First-principles data

At the r2SCAN+rVV10 level, Nb_6 cluster adsorbed on Ag(111) (lowest-energy flat-lying configuration) shows a minimum intra-cluster Nb-Nb bond length of 2.28 Å, a min. distance to a surface silver atom of 2.77 Å, a net Bader charge of the cluster of 1.75 e, a m_s of the cluster (Hirshfeld, net) of 0.0 Bohr magnetons and an energy to detach the cluster from the support with its shape held frozen (positive if bound) of 10.25 eV. At the r2SCAN+rVV10 level, a 6-atom Nb cluster on TiN(111) capped by 1 ML O occupying the N sites of the following layer (lowest in energy among the heaped or upright isomers) (remark: an idealized termination) shows a minimum intra-cluster Nb-Nb bond length of 2.23 Å, a min. distance to a surface oxygen atom of 2.05 Å, a net Bader charge of the cluster of 3.55 e, a m_s of the cluster (Hirshfeld, net) of 0.0 Bohr magnetons and an energy to detach the cluster from the support with its shape held frozen (positive if bound) of 9.62 eV. At the r2SCAN+rVV10 level, Nb_4 on ML 1T-PtSe2 (lowest in energy among the heaped or upright isomers) shows a minimum intra-cluster Nb-Nb bond length of 2.46 Å, a min. distance to a surface selenium atom of 2.49 Å, a net Bader charge of the cluster of 2.22 e, a m_s of the cluster (Hirshfeld, net) of 0.9 Bohr magnetons and an energy to detach the cluster from the support with its shape held frozen (positive if bound) of 6.92 eV. According to r2SCAN+rVV10, a 4-atom Nb cluster on bare α-Al2O3(0001) (lowest heaped or upright form) has a minimum intra-cluster Nb-Nb bond length of 2.17 Å, a min. distance to a surface oxygen atom of 2.24 Å, a net Bader charge of the cluster of 0.87 e, a m_s of the cluster (Hirshfeld, net) of 1.9 Bohr magnetons and an energy to detach the cluster from the support with its shape held frozen (positive if bound) of 6.33 eV. According to r2SCAN+rVV10, a 6-atom Nb cluster on monolayer 1T-HfS2 (lowest flat-lying form) has a minimum intra-cluster Nb-Nb bond length of 2.50 Å, a min. distance to a surface sulfur atom of 2.36 Å, a net Bader charge of the cluster of 3.83 e, a m_s of the cluster (Hirshfeld, net) of 1.4 Bohr magnetons and an energy to detach the cluster from the support with its shape held frozen (positive if bound) of 13.79 eV. According to r2SCAN+rVV10, Nb_2 cluster adsorbed on Ir(111) (lowest-energy flat-lying configuration) has a minimum intra-cluster Nb-Nb bond length of 3.15 Å, a min. distance to a surface iridium atom of 2.37 Å, a net Bader charge of the cluster of 2.09 e, a m_s of the cluster (Hirshfeld, net) of 0.4 Bohr magnetons and an energy to detach the cluster from the support with its shape held frozen (positive if bound) of 12.38 eV.